First-principles data

gaseous Al(iPr)Cl⁺, singlet, cation of: chloro(isopropyl)aluminium
functional: ωB97X-D3(BJ)
zero-point vibrational energy: 2.604 eV

gaseous RuF6⁻, quartet, anion of: ruthenium hexafluoride
functional: ωB97X-D3(BJ)
zero-point vibrational energy: 0.377 eV
lowest harmonic frequency: 198 cm⁻¹
highest harmonic vibrational frequency: 672 cm⁻¹